Measurements on unstrained Co2MnSi (L2_1 Heusler, Fm-3m) find a saturation moment per atom of 1.25 μB. Within DFT-LDA, Co₂MnSi (space group No. 225) (on the lattice of MnRh2Si) is found to have a magnetic moment of 1.25 μ_B/atom.